compound, symmetry, method, long-wave refractive index by DMFT
vanadium(II) oxide, "Pmmn, no. 59", "r2SCAN+DMFT at 600 K with no U on the anions, paramagnetic, at long wavelengths", 2.308
iron(III) arsenate, "Imma, no. 74", "PBEsol+DMFT at 600 K with no U on the anions, paramagnetic, at long wavelengths", 1.84
Na3V3O8, C2/c, "r2SCAN+DMFT at 600 K with no U on the anions, paramagnetic, at long wavelengths", 2.12
CoSn(PO4)2, "P21/m, no. 11", "PBEsol+DMFT at 600 K with no U on the anions, paramagnetic, at long wavelengths", 1.81